gallium-doped Hf0.5Zr0.5O2, monoclinic P21/c polymorph, 18.8% cation-site substitution, 4.69% of O sites vacant as compensation, 0 GPa, Hf13Zr13Ga6O61 quasirandom supercell, single configuration by DFT-HSE06 (remark: not checked against measurements) → shortest edge of the pseudocubic cell 5.118 Å, middle edge of the pseudocubic cell 5.122 Å, longest edge of the pseudocubic cell 5.303 Å
non-polar orthorhombic (Pbcn) Hf0.5Zr0.5O2 with Si on 18.8% of the cation sites, stress-free, one quasi-random Hf13Zr13Si6O64 cell by DFT-r2SCAN (remark: not checked against measurements) → shortest edge of the pseudocubic cell 4.864 Å, middle edge of the pseudocubic cell 5.080 Å, longest edge of the pseudocubic cell 5.436 Å
Co-doped antipolar orthorhombic Pbca Hf0.5Zr0.5O2 with 6.25% Co on the cation sites and 3.12% charge-compensating O vacancies on the O sites, 0 GPa, Hf15Zr15Co2O62 quasirandom supercell, single configuration by DFT-PBEsol (remark: not checked against measurements) → shortest edge of the pseudocubic cell 4.996 Å, middle edge of the pseudocubic cell 5.075 Å, longest edge of the pseudocubic cell 5.220 Å
barium-doped HfO2 in the polar Pca2_1 phase, Ba on 3.12% of cation sites with compensating V_O on 1.56% of O sites, Hf31BaO63 SQS supercell, one configuration, matched to the polar phase's (111) plane at 0% biaxial strain, own lowest-energy orientation by DFT (LDA) (remark: not checked against measurements) → shortest edge of the pseudocubic cell 4.980 Å, middle edge of the pseudocubic cell 5.019 Å, longest edge of the pseudocubic cell 5.202 Å
antipolar Pbca phase of Hf0.5Zr0.5O2 with Lu and Nb substituted on 12.5% and 12.5% of the cation sites, respectively, 0 GPa, Hf12Zr12Lu4Nb4O64 quasirandom supercell, single configuration by r²SCAN+rVV10 (remark: not checked against measurements) → shortest edge of the pseudocubic cell 5.011 Å, middle edge of the pseudocubic cell 5.073 Å, longest edge of the pseudocubic cell 5.237 Å
Hf0.5Zr0.5O2 in the antipolar Pbca structure with a cation-site Ti doping level of 6.25%, Hf15Zr15Ti2O64 SQS supercell, one configuration, matched to the polar phase's (111) plane at 0% biaxial strain, own lowest-energy orientation by DFT-PBEsol (remark: not checked against measurements) → shortest edge of the pseudocubic cell 4.995 Å, middle edge of the pseudocubic cell 5.046 Å, longest edge of the pseudocubic cell 5.224 Å
(Gd, Ta) co-doped monoclinic ZrO2 (P21/c) with 6.25% Gd and 6.25% Ta on the cation sites, 0 GPa, Zr28Gd2Ta2O64 quasirandom supercell, single configuration by DFT (LDA) (remark: not checked against measurements) → shortest edge of the pseudocubic cell 5.094 Å, middle edge of the pseudocubic cell 5.195 Å, longest edge of the pseudocubic cell 5.243 Å
P21/c monoclinic phase of Hf0.5Zr0.5O2 with Ge dopants occupying 6.25% of cation sites, Hf15Zr15Ge2O64 SQS supercell, one configuration, matched to the polar phase's (001) plane at +2% biaxial strain, own lowest-energy orientation by DFT-r2SCAN (remark: not checked against measurements) → shortest edge of the pseudocubic cell 5.110 Å, middle edge of the pseudocubic cell 5.129 Å, longest edge of the pseudocubic cell 5.408 Å
P21/c monoclinic phase of Hf0.5Zr0.5O2 with C dopants occupying 12.5% of cation sites, 0 GPa, Hf14Zr14C4O64 quasirandom supercell, single configuration by r²SCAN+rVV10 (remark: not checked against measurements) → shortest edge of the pseudocubic cell 5.128 Å, middle edge of the pseudocubic cell 5.182 Å, longest edge of the pseudocubic cell 5.327 Å
Hf0.5Zr0.5O2 in the centrosymmetric orthorhombic Pbcn structure with niobium substituting for 12.5% of the cations and nitrogen for 6.25% of the anions, 0 GPa, Hf14Zr14Nb4O60N4 quasirandom supercell, single configuration by DFT-r2SCAN (remark: not checked against measurements) → shortest edge of the pseudocubic cell 4.928 Å, middle edge of the pseudocubic cell 5.206 Å, longest edge of the pseudocubic cell 5.734 Å
aluminum and phosphorus co-doped tetragonal-phase HfO2 (P42/nmc), at 6.25% and 6.25% of cation sites, respectively, 0 GPa, Hf28Al2P2O64 quasirandom supercell, single configuration by DFT-PBEsol (remark: not checked against measurements; the tetragonal cell is distorted, and is tetragonal only on average) → shortest edge of the pseudocubic cell 5.014 Å, middle edge of the pseudocubic cell 5.049 Å, longest edge of the pseudocubic cell 5.176 Å
Hf0.5Zr0.5O2, polar orthorhombic phase (Pca21), Hf16Zr16O64 SQS supercell, one configuration, matched to the polar phase's (001) plane at +1% biaxial strain, own lowest-energy orientation by r²SCAN+rVV10 (remark: not checked against measurements) → shortest edge of the pseudocubic cell 5.013 Å, middle edge of the pseudocubic cell 5.090 Å, longest edge of the pseudocubic cell 5.303 Å
oxygen-deficient antipolar Pbca HfO2 with cation fractions of 3.12% La and 3.12% Al compensated by vacancies at 1.56% of the oxygen positions, 0 GPa, Hf30LaAlO63 quasirandom supercell, single configuration by DFT-PBEsol (remark: not checked against measurements) → shortest edge of the pseudocubic cell 4.991 Å, middle edge of the pseudocubic cell 5.055 Å, longest edge of the pseudocubic cell 5.214 Å
antipolar Pbca phase of ZrO2 with Sc and Ta substituted on 12.5% and 12.5% of the cation sites, respectively, 0 GPa, Zr24Sc4Ta4O64 quasirandom supercell, single configuration by DFT-r2SCAN (remark: not checked against measurements) → shortest edge of the pseudocubic cell 5.012 Å, middle edge of the pseudocubic cell 5.072 Å, longest edge of the pseudocubic cell 5.237 Å
calcium-doped HfO2 in the polar Pca2_1 phase, Ca on 3.12% of cation sites with compensating V_O on 1.56% of O sites, Hf31CaO63 SQS supercell, one configuration, matched to the polar phase's (111) plane at 0% biaxial strain, own lowest-energy orientation by DFT-PBEsol (remark: not checked against measurements) → shortest edge of the pseudocubic cell 5.024 Å, middle edge of the pseudocubic cell 5.061 Å, longest edge of the pseudocubic cell 5.232 Å
Hf0.5Zr0.5O2 in the antipolar Pbca structure with a cation-site Ti doping level of 12.5%, 0 GPa, Hf14Zr14Ti4O64 quasirandom supercell, single configuration by r²SCAN+rVV10 (remark: not checked against measurements) → shortest edge of the pseudocubic cell 4.971 Å, middle edge of the pseudocubic cell 5.035 Å, longest edge of the pseudocubic cell 5.205 Å
t-phase Hf0.5Zr0.5O2 (P42/nmc) with 12.5% Gd (cation-site basis) and 3.12% compensating O vacancies (O-site basis), Hf14Zr14Gd4O62 SQS supercell, one configuration, matched to the polar phase's (111) plane at -2% biaxial strain, own lowest-energy orientation by DFT (LDA) (remark: not checked against measurements; the tetragonal cell is distorted, and is tetragonal only on average; nearer to cubic than to tetragonal) → shortest edge of the pseudocubic cell 5.049 Å, middle edge of the pseudocubic cell 5.067 Å, longest edge of the pseudocubic cell 5.079 Å
calcium-doped Hf0.5Zr0.5O2, monoclinic P21/c polymorph, 3.12% cation-site substitution, 1.56% of O sites vacant as compensation, Zr16Hf15CaO63 SQS supercell, one configuration, matched to the polar phase's (001) plane at 0% biaxial strain, own lowest-energy orientation by DFT-PBEsol (remark: not checked against measurements) → shortest edge of the pseudocubic cell 5.039 Å, middle edge of the pseudocubic cell 5.245 Å, longest edge of the pseudocubic cell 5.290 Å
yttrium-doped Hf0.5Zr0.5O2 in the polar Pca2_1 phase, Y on 6.25% of cation sites with compensating V_O on 1.56% of O sites, Hf15Zr15Y2O63 SQS supercell, one configuration, matched to the polar phase's (001) plane at 0% biaxial strain, own lowest-energy orientation by r²SCAN+rVV10 (remark: not checked against measurements) → shortest edge of the pseudocubic cell 5.055 Å, middle edge of the pseudocubic cell 5.092 Å, longest edge of the pseudocubic cell 5.262 Å
monoclinic (P21/c) Hf0.5Zr0.5O2 with Ti on 12.5% of the cation sites, clamped to the polar phase's (001) plane at +2% biaxial strain, in its own lowest orientation, one quasi-random Hf14Zr14Ti4O64 cell by DFT (LDA) (remark: not checked against measurements) → shortest edge of the pseudocubic cell 5.052 Å, middle edge of the pseudocubic cell 5.053 Å, longest edge of the pseudocubic cell 5.275 Å
polar orthorhombic (Pca21) HfO2, clamped to the polar phase's (011) plane at -3% biaxial strain, in its own lowest orientation by DFT-r2SCAN (remark: not checked against measurements) → shortest edge of the pseudocubic cell 5.040 Å, middle edge of the pseudocubic cell 5.046 Å, longest edge of the pseudocubic cell 5.089 Å
tetragonal (P42/nmc) Hf0.25Zr0.75O2 with Y on 12.5% of the cation sites and compensating vacancies on 3.12% of the O sites, stress-free, one quasi-random Zr21Hf7Y4O62 cell by DFT-HSE06 (remark: not checked against measurements; the tetragonal cell is distorted, and is tetragonal only on average) → shortest edge of the pseudocubic cell 5.121 Å, middle edge of the pseudocubic cell 5.122 Å, longest edge of the pseudocubic cell 5.150 Å
ZrO2 with the antipolar Pbca structure, film constrained in plane to the (111) net of the polar phase, biaxially strained by 0%, in its own energetically favored orientation by DFT (LDA) (remark: not checked against measurements) → shortest edge of the pseudocubic cell 4.997 Å, middle edge of the pseudocubic cell 5.031 Å, longest edge of the pseudocubic cell 5.212 Å
polar o-ZrO2 with 6.25% of the cations replaced by Ce, Zr30Ce2O64 SQS supercell, one configuration, matched to the polar phase's (111) plane at +3% biaxial strain, own lowest-energy orientation by DFT-PBEsol (remark: not checked against measurements) → shortest edge of the pseudocubic cell 5.145 Å, middle edge of the pseudocubic cell 5.145 Å, longest edge of the pseudocubic cell 5.339 Å
gallium-doped HfO2, monoclinic P21/c polymorph, 18.8% cation-site substitution, 4.69% of O sites vacant as compensation, 0 GPa, Hf26Ga6O61 quasirandom supercell, single configuration by DFT (LDA) (remark: not checked against measurements) → shortest edge of the pseudocubic cell 5.041 Å, middle edge of the pseudocubic cell 5.066 Å, longest edge of the pseudocubic cell 5.213 Å
barium-doped Hf0.5Zr0.5O2, monoclinic P21/c polymorph, 3.12% cation-site substitution, 1.56% of O sites vacant as compensation, Zr16Hf15BaO63 SQS supercell, one configuration, matched to the polar phase's (001) plane at 0% biaxial strain, own lowest-energy orientation by DFT-r2SCAN (remark: not checked against measurements) → shortest edge of the pseudocubic cell 5.054 Å, middle edge of the pseudocubic cell 5.288 Å, longest edge of the pseudocubic cell 5.302 Å
oxygen-deficient antipolar Pbca ZrO2 with cation fractions of 12.5% Y and 6.25% Si compensated by vacancies at 3.12% of the oxygen positions, 0 GPa, Zr26Y4Si2O62 quasirandom supercell, single configuration by DFT (LDA) (remark: not checked against measurements) → shortest edge of the pseudocubic cell 5.027 Å, middle edge of the pseudocubic cell 5.070 Å, longest edge of the pseudocubic cell 5.190 Å
cadmium-doped Hf0.5Zr0.5O2, monoclinic P21/c polymorph, 6.25% cation-site substitution, 3.12% of O sites vacant as compensation, 0 GPa, Hf15Zr15Cd2O62 quasirandom supercell, single configuration by DFT (LDA) (remark: not checked against measurements) → shortest edge of the pseudocubic cell 5.077 Å, middle edge of the pseudocubic cell 5.167 Å, longest edge of the pseudocubic cell 5.246 Å
Ca-doped antipolar orthorhombic Pbca ZrO2 with 9.38% Ca on the cation sites and 4.69% charge-compensating O vacancies on the O sites, 0 GPa, Zr29Ca3O61 quasirandom supercell, single configuration by DFT (LDA) (remark: not checked against measurements) → shortest edge of the pseudocubic cell 5.039 Å, middle edge of the pseudocubic cell 5.095 Å, longest edge of the pseudocubic cell 5.157 Å
monoclinic (P21/c) Hf0.75Zr0.25O2 with Sc on 6.25% of the cation sites and compensating vacancies on 1.56% of the O sites, stress-free, one quasi-random Hf23Zr7Sc2O63 cell by DFT-HSE06 (remark: not checked against measurements) → shortest edge of the pseudocubic cell 5.138 Å, middle edge of the pseudocubic cell 5.174 Å, longest edge of the pseudocubic cell 5.303 Å
tetragonal (P42/nmc) ZrO2 with Ba on 3.12% of the cation sites and compensating vacancies on 1.56% of the O sites, clamped to the polar phase's (001) plane at -1% biaxial strain, in its own lowest orientation, one quasi-random Zr31BaO63 cell by DFT-PBEsol (remark: not checked against measurements) → shortest edge of the pseudocubic cell 5.002 Å, middle edge of the pseudocubic cell 5.119 Å, longest edge of the pseudocubic cell 5.223 Å
antipolar orthorhombic (Pbca) ZrO2 with Mg on 3.12% of the cation sites and compensating vacancies on 1.56% of the O sites, clamped to the polar phase's (111) plane at +3% biaxial strain, in its own lowest orientation, one quasi-random Zr31MgO63 cell by DFT (LDA) (remark: not checked against measurements) → shortest edge of the pseudocubic cell 5.064 Å, middle edge of the pseudocubic cell 5.091 Å, longest edge of the pseudocubic cell 5.275 Å